r2SCAN meta-GGA run on TiV6Mn2 in C2/m finished: rigidity modulus = 64.4 GPa, Young modulus = 175 GPa, Poisson's ratio = 0.36, volumetric mass density = 6.66 g/cm³, inverse volume compressibility = 205 GPa, A_U = 1.0
r2SCAN meta-GGA run on Pd2ZnAl6 in C2/m finished: mean Bader charge on palladium atoms = -1.93 e, mean Bader charge on zinc atoms = -0.43 e, mean Bader charge on aluminum atoms = 0.71 e
r2SCAN meta-GGA run on LaRhIrSnP in P4/nmm finished: L* (CIELAB colour) = 75, CIE a* = -1, color parameter b* = 6, C*_ab = 6
r2SCAN meta-GGA run on ordered Mg0.75Cd0.25 in P63/mmc finished: elastic stiffness C11 = 74.3 GPa, elastic stiffness C12 = 33.0 GPa, elastic stiffness C13 = 27.4 GPa, elastic stiffness C33 = 86.9 GPa, elastic stiffness C44 = 30.4 GPa
r2SCAN meta-GGA run on Sc5Pd6Cu in Immm finished: σ_abs/V for a small spherical nanoparticle in water at λ = 400–700 nm = 27 μm²/μm³, σ_abs/V for a small spherical nanoparticle in water at λ = 700–1350 nm = 6.1 μm²/μm³
r2SCAN meta-GGA run on Ta3VC2As2 in P3m1 finished: total DOS at the Fermi energy calculated with SOC = 0.37 per eV per atom
r2SCAN meta-GGA run on Ti3Pd2Al in Cmmm finished: principal component of the electric field gradient at the palladium site = -4.65 ×10²¹ V/m², palladium electric field gradient (EFG) asymmetry parameter = 0.43, absolute value of the nuclear quadrupole coupling constant of palladium = 74.3 MHz, highest pure quadrupole resonance frequency of palladium = 21.6 MHz, principal component of the electric field gradient at the aluminum site = -1.67 ×10²¹ V/m², aluminum electric field gradient (EFG) asymmetry parameter = 0.04
r²SCAN+rVV10 run on LaThN2I in P21/m finished: principal component of the electric field gradient at the lanthanum site = 14.9 ×10²¹ V/m², lanthanum electric field gradient (EFG) asymmetry parameter = 0.20, absolute value of the nuclear quadrupole coupling constant of lanthanum = 74.4 MHz, highest pure quadrupole resonance frequency of lanthanum = 15.9 MHz, principal component of the electric field gradient at the thorium site = 45.1 ×10²¹ V/m², thorium electric field gradient (EFG) asymmetry parameter = 0.08
r²SCAN+rVV10 run on Y5AlBi2 in Pnma finished: net magnetic moment μ = 0.24 μ_B/atom
r²SCAN+U+rVV10 run on Rb2MoBr6 in Fm-3m finished: width of the fully spin-polarized energy window below the VBM = 0.10 eV, absolute difference between majority- and minority-spin CBM energies = 1.40 eV
r2SCAN meta-GGA run on FeZn5 in Cm finished: Fermi-level density of states = 0.37 per eV per atom
r2SCAN meta-GGA run on Nb6Mo5Ge in Immm finished: principal component of the electric field gradient at the germanium site = 1.26 ×10²¹ V/m², germanium electric field gradient (EFG) asymmetry parameter = 0.99, absolute value of the nuclear quadrupole coupling constant of germanium = 5.99 MHz, highest pure quadrupole resonance frequency of germanium = 0.914 MHz
r2SCAN meta-GGA run on Y5RuAu2 in Pbam finished: Y 4d PDOS at E_F (states/eV/Y atom) = 0.81, Ru 4d PDOS at E_F (states/eV/Ru atom) = 0.19, Au 5d PDOS at E_F (states/eV/Au atom) = 0.062
r2SCAN meta-GGA run on CaNi3Ga2 in P6/mmm finished: principal component of the electric field gradient at the calcium site = 1.44 ×10²¹ V/m², calcium electric field gradient (EFG) asymmetry parameter = 0.00, absolute value of the nuclear quadrupole coupling constant of calcium = 1.42 MHz, highest pure quadrupole resonance frequency of calcium = 0.305 MHz, principal component of the electric field gradient at the nickel site = 1.06 ×10²¹ V/m², nickel electric field gradient (EFG) asymmetry parameter = 0.37
r2SCAN meta-GGA run on ScGeSbO6 in P42nm finished: enthalpy of formation = -2.27 eV/atom
HSE06 hybrid DFT run on Li3PaSe4 in P2/c finished: calculated energy band gap = 2.26 eV